First-principles data

F<sub>6</sub>Na<sub>2</sub>U (P321); hybrid DFT (HSE06); formation energy -3.6 eV per atom